Calculated properties

We ran PBEsol on PdNiBa₂O₆ in No. 156 and found that its bulk modulus is 72 GPa.